Simulation summary

Crystal & Case & Functional & Remark & per-bond log10 TST rate (rate in s⁻¹) for 1 M preassociated etchant at T = 80 °C & per-bond log10 TST rate (rate in s⁻¹) for 1 M preassociated etchant at T = 160 °C \\
\hline
aqueous-phase scission of the gallium–arsenic bond in Ga(OH)$_2$(H$_2$O)-AsH$_2$ (a molecular model for GaAs) by H$_2$SO$_4$ & 1 M pre-complexed etchant, +3 explicit H2O, new metal-ligand bond forms first & LC-ωPBE-D3(BJ)/SMD//B3LYP-D4 & this method missed its lab check; the change with temperature is unreliable; the metal has fewer neighbors than in many solids, so may react far more easily than its film; the metal may hold too few waters; ωB97M-V's barriers on metals are below measured ones & 4.5 & 6.0 \\